First-principles data

Task: estimate the HSE06-D3(BJ)//r2SCAN+rVV10 result for the etch step (*O)2SiF2 + CH3F(g) → (*O)SiF3 + *OCH3 (CH3F breaking the Si-O back bond) on α-quartz SiO2(0001) surface with 9.7 geminal OH groups per nm² (1.44 nm² supercell) (remark: not checked against measurements).
Answer: ΔE_ads prior to reaction (< 0 when bound) -0.40 eV, E(product) − E(separated reactants) 1.59 eV and reaction energy from separated reactants to product at the most favorable site found 0.65 eV

Q: What does RPBE//r2SCAN+rVV10 give for the etch step (*Si)2(*SiH)Si(OH) + HF(g) → (*Si)2SiF(OH) + *SiH2 (HF breaking the Si-Si dimer bond) on OH/H-terminated Si(100)-(2×1), one OH and one H per dimer, with the OH groups all on one side of the row (surface unit cell of 1.18 nm²) (remark: not checked against measurements)?
A: The ΔE_ads before reaction (negative if bound) is -0.44 eV and the E(product) − E(separated reactants) is -0.83 eV.